{"formula": "intermetallic Fe2Au4Pd3", "sg": "#12", "xc": "GGA-PBEsol", "volume [Å³ per atom]": 15.1}
{"formula": "intermetallic PdAu4Al", "sg": "#38", "xc": "r²SCAN", "lattice constant a [Å]": 4.106, "lattice constant b [Å]": 4.022, "lattice constant c [Å]": 11.98}
{"formula": "Zr2WMoS8", "sg": "Pm", "case": "Ta substituting for Zr (site 2 of 2), 1 in 8", "xc": "GFN1-xTB (tight binding)", "density of states within about 0.4 eV of the Fermi level [states/eV per atom]": 0.535}
{"formula": "FeCo3Pd2", "sg": "P3m1", "case": "(11-20) surface, 7.8 Å film", "xc": "HSE06", "remark": "doubtful: it includes the strain energy of another functional's geometry", "surface energy [J/m²]": 1.56}
{"formula": "V2Co2RhPt", "sg": "Pm", "xc": "AM05", "remark": "doubtful: it includes the strain energy of another functional's geometry", "energy of mixing from V2Rh3Pt and V2Co3Pt in the Cmmm structure [meV/atom]": 7.827}
{"formula": "SrSiV2O8", "sg": "P-3", "xc": "GGA-PBEsol", "remark": "doubtful: the cell is unstable against strain in DFT", "elastic constant C44 [GPa]": 37.36, "Poisson's ratio (Hill average)": 0.273, "longitudinal speed of sound in a polycrystal [km/s]": 6.072, "transverse speed of sound in a polycrystal [km/s]": 3.391, "elastic Debye temperature [K]": 474.4}
{"formula": "intermetallic Nb2RhCo2(100) surface", "sg": "#127", "case": "6.7 Å thin film", "xc": "HSEsol", "work function [eV]": 4.07}
{"formula": "ordered Cs0.5Na0.5CdSb(11-20) surface", "sg": "#164", "case": "12.1 Å thin film", "xc": "r²SCAN", "calculated band gap [eV]": 0.80}